Simulation summary

[MACE-MPA-0 (machine-learned potential)] CuSnZn2O4 (Pmm2): lowest zone-centre optic mode frequency (negative when imaginary) = 57.65 cm-1
[MACE-MPA-0 (machine-learned potential)] NbYO4 (I41/amd): elastic modulus C44 = 10.18 GPa, νH = 0.396, aggregate compressional wave velocity VP = 5.981 km/s, S-wave velocity of the polycrystalline material = 2.483 km/s, Debye temperature from elastic constants = 337.4 K
[r2SCAN] Hf2NaCl6 (P-31m): volume per atom = 24.2 Å^3/atom
[SevenNet-l3i5 (machine-learned potential)] In4GeO4 (Cmc21): G_VRH = 12.45 GPa, aggregate Young's modulus Y (VRH) = 33.88 GPa, νH = 0.361, aggregate compressional wave velocity VP = 3.467 km/s, S-wave velocity of the polycrystalline material = 1.618 km/s, Debye temperature from elastic constants = 190.4 K
[PBEsol] CuScTe2 (R-3m): elastic modulus C33 = 109.8 GPa, elastic modulus C44 = 14.47 GPa, νH = 0.356
[PBEsol] hcp Co, uniaxial strain ε = -1.6% along [1-100]: density of electronic states g(E) within roughly 0.2 eV on either side of the Fermi level = 0.856 states/eV per atom, electron spin polarization in an energy window around EF = -62.45 %, highest spin magnetic moment among all atomic sites = 1.552 Bohr magnetons, E_strain = 2.868 meV/atom, uniaxial stress (+ tensile, − compressive) = -5.318 GPa [measured: unstrained Co (P63/mmc): ordered moment 1.72 μB (for Co, 0 K, neutron diffraction)]
[TASK] LiYbTe2 (Fd-3m): effective mass of electrons = 0.37 m_e
[r2SCAN+D3(BJ)] PBr2 (P-1): volume per atom = 31.0 Å^3/atom
[HISS] Ca4SbBr5 (C2/m), +3% strain along [010], no Poisson relaxation: effective mass of electrons = 0.50 m_e
[r2SCAN] InMnRh2 (P4/mmm): volume per atom = 15.3 Å^3/atom
[PET-OMat-S (machine-learned potential)] Ga4ZnNi3Sr2 (P-4m2): bulk modulus B = 70 GPa
[r2SCAN+D3(BJ)] C14H16Cu2N8S4 (P-1), P = 1.5 GPa: lowest zone-centre optic mode frequency (negative when imaginary) = 69.03 cm-1